DFT results

Nb on Mo's site beside N on S's site in free-standing monolayer 2H-MoS2; rev-vdW-DF2 (remark: a lower bound, as the guest's own compounds aren't counted; not checked against measurements); formation energy when neutral (Mo-rich, with Nb from bcc Nb and N from N2 gas): -0.19 eV; formation energy when neutral (S-rich, with Nb from bcc Nb and N from N2 gas): -1.53 eV